Calculated properties

compound & system & theory & remark & result \\
\hline
F at the coincidence interface of Cu(111) with Ta-terminated WC-type TaN(0001) & one solute atom per 0.66 nm², matched at 4:3 surface cells, rotated by 30°, TaN strained by -0.6% and -0.6% & GGA-PBEsol & not checked against measurements; an idealized interface, with no sites tried inside the TaN; the two sides sheared, so it depends on the coverage & segregation energy from a substitutional site in bulk Cu (negative if bound) (most stable site) -0.79 eV \\
Cl at the [001] Σ13 (320) symmetric tilt grain boundary in fcc Cu & 1 solute atom per 0.69 nm² & r²SCAN & this method missed its lab check & segregation energy from a substitutional site in bulk Cu (negative if bound) (most stable site) -1.00 eV \\
Ta at the coincidence interface of Cu(111) with Ti-terminated TiN(111) & substituting on the most compressed Cu site, one solute atom per 0.66 nm², matched at 4:3 surface cells, rotated by 30°, TiN strained by -2.4% and -2.4% & r²SCAN & not checked against measurements; an idealized interface, with no sites tried inside the TiN & segregation energy from a substitutional site in bulk Cu (negative if bound) -0.16 eV \\
Re at the Cu/β-Si3N4 coincidence phase boundary, (111) plane of Cu against (0001) plane of β-Si3N4 & 1 solute per 0.50 nm², 9:1 surface unit cell match, twist angle 0°, Si3N4 strain -0.3% and -0.3% & RPBE & not checked against measurements; an idealized interface, with no sites tried inside the Si3N4 & segregation energy from a substitutional site in bulk Cu (negative if bound) (most stable site) -0.50 eV \\
Ti at the coincidence boundary between Cu (111) and hexagonal wurtzite AlN (000-1) terminated by N & most stable interstitial site, one solute atom per 0.72 nm², matched at 13:9 surface cells, rotated by 13.9°, AlN strained by -2.2% and -2.2% & r²SCAN & not checked against measurements; an idealized interface, with no sites tried inside the AlN & segregation energy from a substitutional site in bulk Cu (negative if bound) -1.63 eV \\
In at the Cu(111)/3C-SiC(111) coincidence interface with Si-terminated SiC & 1 solute per 0.72 nm², 13:9 surface unit cell match, twist angle 13.9°, SiC strain -1.4% and -1.4% & RPBE & not checked against measurements; an idealized interface, with no sites tried inside the SiC & segregation energy from a substitutional site in bulk Cu (negative if bound) (most stable site) -0.14 eV \\
Bi at the Cu/α-Al2O3 coincidence phase boundary, (111) plane of Cu against the Al-terminated (0001) plane of α-Al2O3 & solute on an Cu site, 1.4 Å from the interface, 0.72 nm²/solute, 13:4 matched surface cells, rotated 13.9°, Al2O3 strained by -4.2%/-4.2% & r²SCAN & not checked against measurements; an idealized interface, with no sites tried inside the Al2O3; the cell's two interfaces act on each other across the thin layer & segregation energy from a substitutional site in bulk Cu (negative if bound) -1.06 eV \\